Formula; System; Theory; Result
[Co(C2O4)(H2O)4]⁺(aq); "octahedral, singlet, ligand bound by 2 carboxyl O; ligand, in any protonation state: oxalate"; B3LYP-D4/C-PCM with 12 explicit outer waters; "average distance from cobalt to the coordinated carboxyl oxygen 1.891 angstrom; average Co–OH₂ bond length 1.930 angstrom; number of hydrogen bonds donated to outer-sphere water molecules 8; number of hydrogen bonds donated to the solute by outer-shell water molecules 3"
water-solvated [Co(C2H3O2)(OH)(H2O)4] complex; "octahedral, quartet, ligand bound by 1 carboxyl O; ligand, in any protonation state: acetate"; B3LYP-D4/C-PCM with 12 explicit outer waters; "average distance from cobalt to the coordinated carboxyl oxygen 2.124 angstrom; mean Co–O(hydroxido) bond length 2.043 angstrom; average Co–OH₂ bond length 2.179 angstrom; number of hydrogen bonds donated to outer-sphere water molecules 7; number of hydrogen bonds donated to the solute by outer-shell water molecules 6"
aqueous [Co(C2O4)(H2O)4]; "octahedral, quartet, ligand bound by 2 carboxyl O; ligand, in any protonation state: oxalate"; B3LYP-D4/C-PCM with 12 explicit outer waters; "average distance from cobalt to the coordinated carboxyl oxygen 2.093 angstrom; average Co–OH₂ bond length 2.149 angstrom; number of hydrogen bonds donated to outer-sphere water molecules 8; number of hydrogen bonds donated to the solute by outer-shell water molecules 6"
aqueous [Co(C6H4NO2)(H2O)4]⁺; "octahedral, quartet, ligand bound by 1 carboxyl O and 1 ring N; ligand, in any protonation state: picolinate"; B3LYP-D4/C-PCM with 12 explicit outer waters; "average distance from cobalt to the coordinated carboxyl oxygen 2.108 angstrom; average Co–N bond distance to the ligand ring 2.116 angstrom; average Co–OH₂ bond length 2.138 angstrom; number of hydrogen bonds donated to outer-sphere water molecules 8; number of hydrogen bonds donated to the solute by outer-shell water molecules 4"